Simulation summary

According to scalar-relativistic r²SCAN, an isolated Ag⁰–Ba⁰ atom pair (lowest-energy electronic state found) has an energy of the highest occupied orbital at an internuclear distance of 0.35 Å of -1.85 eV, an energy of the highest occupied orbital at an internuclear distance of 0.4 Å of -2.17 eV, an energy of the highest occupied orbital at an internuclear distance of 0.45 Å of -4.02 eV, an energy of the highest occupied orbital at an internuclear distance of 0.5 Å of -5.30 eV, an energy of the highest occupied orbital at an internuclear distance of 0.6 Å of -4.55 eV and an energy of the highest occupied orbital at an internuclear distance of 0.7 Å of -3.81 eV.
According to r²SCAN+rVV10, the band of the rock of SiH2 bonded to I and O (mixed with the twist of SiH2 bonded to I and O; skeletal bend at SiH2 bonded to I and O; one mode per cell) at the reacting site after the step O-H* + SiH2I2 → O-SiH2I* + HI on α-cristobalite SiO2(101) surface with 4.9 single silanol groups per nm² (A_cell = 1.6 nm²) (remark: the product may have lower forms) has a fraction of the band's vibrational character from the assigned motion of 61 %.
According to DFT (r2SCAN), WSi2 (I4/mmm) (remark: not checked against measurements) has an area-normalized bulk ballistic conductance G_bal/A along [1-10] at room temperature of 0.131 ×10¹⁵ S/m².
According to optB88-vdW//rev-vdW-DF2, the reaction CH2CC* → CH2C* + C* on Al-terminated Al3Ti(110) (remark: not checked against measurements) has a reaction energy relative to isolated adsorbed species, without coadsorbate interactions of 0.41 eV.
According to B2GP-PLYP-D3(BJ)//ωB97X-D3(BJ), gaseous WHF4⁻ (triplet, anion of: tetrafluorohydridotungsten) (remark: the singlet is spin-contaminated, so the true gap is probably about twice this) has an E(singlet) − E(triplet) of 0.39 eV.
At the r²SCAN+rVV10 level, BuOH adsorbed on Si0.5Ge0.5(100)-(2×1), with one H on each dimer atom (undissociated, 0.82 molecules/nm²) (remark: one random arrangement of the alloy) shows a closest nonbonded contact between adsorbate H and surface Ge of 2.88 Å.
According to RPBE//rev-vdW-DF2, the overall reaction Ni(PF3)4 (g) + 2SiHCl3 (g) + 2H2 (g) → NiSi2 (s) + 4PF3 (g) + 6HCl (g) (remark: this method missed its lab check, putting depositions too far uphill) has a ΔE_el for the reaction of 4.78 eV, a Gibbs free energy of reaction at 200 °C and 1 bar partial pressure of each gas of 0.94 eV, a Gibbs free energy of reaction at 300 °C and 1 bar partial pressure of each gas of 0.20 eV and a Gibbs free energy of reaction at 400 °C and 1 bar partial pressure of each gas of -0.53 eV.
According to r²SCAN+rVV10, the 180° domain wall on (010) in polar orthorhombic (Pca21) HfO2 (with the tetragonal pattern reversed and the polar layers in register, which is locally Pbca, strained across the polar axis by 0% along a and +1.5% along b) (remark: not checked against measurements) has a domain wall formation energy per unit area of -23.4 mJ/m², a wall-migration barrier for the entire wall advancing one step, each O staying in its own cation tetrahedron of 612.5 mJ/m², a field needed for barrier-free propagation of the wall as a whole at T = 0 K (oxygen stays in the same cation tetrahedron) of 42 MV/cm, a polarization jump across the domain wall, O kept within its cation tetrahedron of 103.8 μC/cm2 and an interfacial expansion normal to the DW of -3 pm.
According to rev-vdW-DF2, a supported Mo_4 cluster on bare AlN(10-10) (lowest-energy structure found, unreacted with the surface) (remark: the same calculation in r2SCAN+rVV10 missed its lab check; the flat form isn't level) has an island binding energy per atom with respect to well-separated adatoms (> 0 if bound) of 1.80 eV, a reaction energy for cluster(N) → cluster(N−1) + isolated adatom, all adsorbed of 2.23 eV, an energy per metal atom referenced to the bulk phase of the metal of 2.20 eV, a mean adsorption energy per atom relative to free atoms (positive = exothermic) of 4.56 eV and a ΔE of fission into supported clusters of size 2 and 2 of 1.49 eV.
At the optB88-vdW//r²SCAN+rVV10 level, the reaction [C5H4N]* + Mo(NtBu)2(NMe2)2 → NMe2* + [C5H4N]Mo(NtBu)2(NMe2)* (Mo(NtBu)2(NMe2)2 = bis(tert-butylimido)bis(dimethylamido)molybdenum) at a full inhibitor layer of pyridine (bound by pyridine → C5H4N* + ½ H2; 4.5 per nm²) on bare TiN(100) surface (slab cell with a surface area of 1.78 nm²) (remark: not checked against measurements; from a constrained structure, not a true saddle) shows an E_TS relative to the separated reactants of 4.41 eV and an activation barrier relative to the adsorbed state of 5.37 eV.
According to HSE06 ΔSCF on r²SCAN geometries, the point defect Hf_Si in 4H-SiC (P6_3mc) (4H polytype, charge 0, on the Si site with 4 C at 1.88 to 1.89 Å, atom: Si with 4 C at 1.88 to 1.92 Å, 4.9 Å from the defect) (remark: such values missed their lab check; the frozen core may make Si's shifts 10 to 20% too large) has a Si 2p binding energy shift with respect to the corresponding site in the pristine bulk of 0.14 eV and a ΔE_B(Si 2p) relative to the perfect-crystal Si site average of 0.12 eV.
According to HSE06 on r²SCAN geometries, a Ga atom (bonded to 4 O; 2.29 Å from the defect) at an O vacancy (charge +2; the missing O was bonded to 1 In and 2 Ga; nearest metals In at 2.1 Å, Ga at 2.2 Å, Ga at 2.3 Å, Ga at 2.7 Å and Ga at 3.2 Å) in amorphous InGaO_x (In/Ga = 1/1) (remark: such values missed their lab check; a learned potential made the glass; includes a lasting rearrangement of the glass) has a ⁷¹Ga quadrupolar coupling constant C_Q of 14.3 MHz.
At the BEEF-vdW on rev-vdW-DF2 geometries level, an ordered monolayer of the thiol C12H26S (R-SH → RS* + ½ H2, R = dodecyl) on pristine Cu(100) (remark: this kind of calculation missed its lab check; without the metal adatoms that real thiolates bind) shows a most stable coverage by energy per molecule (among 3.94, 4.51 and 5.26) of 4.51 molecules/nm².
At the PBE0-D3(BJ)/SMD//B3LYP-D4 with 12 explicit outer waters level, aqueous-phase ligand substitution ([Ag(H2O)4]⁺ + C3H4N2 → [Ag(C3H4N2)(H2O)2]⁺ + 2 H2O) (ligand, in any protonation state: imidazole) (remark: the same calculation in ωB97M-V/SMD missed its lab check; the method's mean absolute error on like measurements is 2.2 log units) shows a binding constant expressed as log10 K at 25 °C of 3.4.
According to r²SCAN+rVV10, a van der Waals stack of 4 MoSe2 monolayers in the sequence AbA–BaB–AbA–BaB (sites labeled bottom to top, uppercase for anions and lowercase for cations) (remark: not checked against measurements) has an E_VBM(Γ) − E_vac (top side) of -5.255 eV, a projected weight of the highest-energy valence band state on layer 1 from the bottom of 10 %, a projected weight of the highest-energy valence band state on layer 2 from the bottom of 40 %, a projected weight of the highest-energy valence band state on layer 3 from the bottom of 40 %, a projected weight of the highest-energy valence band state on layer 4 from the bottom of 10 % and a conduction band edge E_c at 0.56 of the Γ–K distance from the zone center, relative to the vacuum level on the upper side of -4.140 eV.
At the ωB97M-V//ωB97X-D3(BJ) level, the gas-phase ion-pair dissociation e⁻ + CH2FCl → CH2F⁺ + Cl⁻ + e⁻ (remark: not checked against measurements) shows a thermodynamic threshold energy at 0 K of 8.99 eV.
At the r²SCAN ΔSCF on r²SCAN+rVV10 geometries level, a surface Al atom (bonded to 6 Ni and 4 Al, and to F of the adsorbate; 0.1 Å above the adsorbate-free surface's top heavy atom) beside intact adsorbed SiMe3F on bare NiAl(110) surface (surface coverage 1.08 nm⁻²) (remark: its lab check passed, but had no case like this) shows a ΔBE(Al 2p3/2) vs. the substrate peak of 0.43 eV, an initial-state term of ΔE_B(Al 2p3/2) relative to the substrate line of 0.61 eV and an Al 2p3/2 XPS shift due to final-state effects, measured from the substrate's own peak of -0.18 eV.
At the HSE06 on r²SCAN+rVV10 geometries level, boron-doped wurtzite Al0.75Sc0.25N (8.33% of cation sites) (uniform switching path through layered-hexagonal, (0001) film, ε_biax = 0%, one quasirandom Al32Sc12B4N48 cell) (remark: not checked against measurements) shows a ferroelectric switching barrier of 206.4 meV per formula unit.
According to DFT (r2SCAN), SrTiO3 (Pm-3m) (cubic perovskite structure, in shear on (110) along [1-10], other stresses relaxed) (remark: not checked against measurements; in r2SCAN the structure is unstable, or nearly so, even before it's strained; earlier instabilities weren't tested) has a γ_eng at τ_peak of 31.5 %.
According to r²SCAN+rVV10//rev-vdW-DF2, Al(CH3CH(CH2)CH3)2* + TiF4* → Al(CH3CH(CH2)CH3)2F* + TiF3* on the Al-terminated γ-TiAl(110) surface (remark: the same calculation in rev-vdW-DF2 missed its lab check; no saddle was found on the path; the slab's lower magnetic state isn't used) has an E_max(proposed path) − ΣE(separately adsorbed reactants) of 0.55 eV.
At the r²SCAN+rVV10//rev-vdW-DF2 level, CH2CH* → CH2C* + H* on Rh(111) (remark: the same calculation in rev-vdW-DF2 missed its lab check; the slab's lower magnetic state isn't used) shows an activation energy from the adsorbed reactant of 0.12 eV.
At the LDA on r²SCAN geometries level, shear displacement of 1/6[11-2] across the (111) slip plane in InP (F-43m) (glide set, ε_⊥ = −3% (tension positive), work against the corresponding fixed normal stress included) (remark: not checked against measurements) shows an unstable SFE with out-of-plane relaxation only of 1291 mJ/m² and a generalised stacking fault energy at complete slip, with relaxation restricted to the normal direction of 29.7 mJ/m².
According to LAK with a full core hole on r²SCAN geometries, an O atom (neighbours Zn at 1.91 Å (which has 5 O), In at 2.16 Å (6 O), In at 2.21 Å (6 O), In at 2.26 Å (6 O)) in amorphous InZnO_x (In/Zn = 1/1) (melt-quench model no. 4, without defects, 1 eV smearing, energy calibration from the experimental ZnO peak position) (remark: such values missed their lab check; a learned potential made the glass) has a rising-edge energy at 0.25 Mb in the O K-edge absorption spectrum of 531.61 eV, an O K-edge XAS centroid (528–548 eV) of 538.39 eV, an O K-edge XAS peak position (1st of 2 peaks) of 533.7 eV and an O K-edge XAS peak position (peak 2 of 2) of 539.1 eV.
According to DFT (r2SCAN), a free-standing (111) slab, 0.95 nm thick, of Ag (Fm-3m) (at 300 K, for charge transport in the [10-1] direction in a slab of 4 atomic planes) (remark: not checked against measurements) has a Sharvin conductance per width G_Sh/W at a Fermi-level offset of -0.2 eV of 11.1 G₀/nm, a Sharvin conductance per width G_Sh/W at a Fermi-level offset of -0.1 eV of 11.3 G₀/nm, a Sharvin conductance per width G_Sh/W at a Fermi-level offset of +0.1 eV of 11.6 G₀/nm and a Sharvin conductance per width G_Sh/W at a Fermi-level offset of +0.2 eV of 11.6 G₀/nm.
At the RPBE//r²SCAN+rVV10 level, the reaction GeH4(g) → GeH3* + H* (dissociative adsorption) at two neighbouring rebonded atoms at a step's foot (bare Si and bare Si) on rebonded SB steps on clean Si(001)-(2×1) (lateral cell area of 4.73 nm²) (remark: r2SCAN+rVV10 missed its lab check on barriers; a structure isn't fully relaxed; its electronic state is in doubt; the steps were kept buckled, though a level form with spins is lower in some methods) shows a reverse barrier of 1.98 eV.
According to PBE0-D3(BJ)//ωB97X-D3(BJ), the gas-phase dissociation Mo(OMe) → Mo + OCH3 (remark: not checked against measurements) has a BDE(0 K) of 2.87 eV.
At the rev-vdW-DF2 level, OSiO* → SiO* + O* on Ir(211) (remark: not checked against measurements) shows a reaction energy relative to isolated adsorbed species, without coadsorbate interactions of -0.17 eV.
According to DFT (r2SCAN), heavily doped GaAs (F-43m) with 1.56% substitution of Ga by Cd ([Cd] = 3.4×10²⁰ cm⁻³) (periodic charge-neutral doping, pristine r2SCAN lattice constants, SOC not included) (remark: not checked against measurements) has an Ω_cell × rms hole–dopant matrix element M_kk′ for k and k′ 0.48 Å⁻¹ apart at 0.20 eV from the band edge of 61 eV Å³.
According to DFT (r2SCAN), the interstitially O-doped (2 -3 5)/(-1 0 -1) asymmetric GB (104°) in the MnP-type phase of NiSi (rank 111 among 156 sites, lowest MLIP energy first, solute density 0.79 nm⁻²) (remark: not checked against measurements; may depend on the cell's size) has a segregation energy relative to the most stable site in bulk NiSi (negative if bound) of -0.24 eV.
At the LAK on r²SCAN geometries level, Si (Fd-3m) with B on 0.463% of the Si sites (2.3×10²⁰ cm⁻³) (periodic array of neutral dopants, at the undoped r2SCAN lattice, no spin-orbit coupling) (remark: not checked against measurements) shows a rigid-band E_V − E_F of the undoped host at the same hole density of 0.117 eV and a N(E_F) of the undoped host with rigid bands at the same hole concentration of 3e+21 per eV per cm³.
According to PBE0-D3(BJ)//ωB97X-D3(BJ), the gas-phase dissociative electron attachment e⁻ + AlBr3(NHMe2) → AlBr2(NHMe2)⁻ + Br (remark: not checked against measurements) has a thermodynamic threshold energy at 0 K of 3.06 eV.
According to optB88-vdW//rev-vdW-DF2, the TiSi2(131) surface step SiI4(ad) → SiI3(ad) + I(ad) (Strukturbericht C54, Si/Ti-terminated, cell edges a < b < c) (remark: the same calculation in rev-vdW-DF2 missed its lab check; it probably has a faster way to split; no saddle, as the path falls straight to the products; a reactant or product has no intact minimum) has a barrier along the proposed path, relative to the gas-phase reactant of -3.02 eV.